Y3Fe2Cd in P4/mmm
functional: HSE06
theoretical band gap: 0.0 eV

AlCuPtIr in F4̄3m
functional: N12
density of states within about 0.2 eV of the Fermi energy: 0.342 states/eV per atom
average electron speed at the Fermi level: 6.434 10⁵ m/s
Hill-averaged shear modulus G_H: 76.64 GPa
VRH Young's modulus: 206.2 GPa
elastic stiffness c11: 278.7 GPa
elastic stiffness c12: 194.6 GPa

MoRh5 in P-62m
functional: LDA
volume: 13 Å³ per atom

TiW2 in I4/mmm
functional: r2SCAN+rVV10
volume: 16 Å³ per atom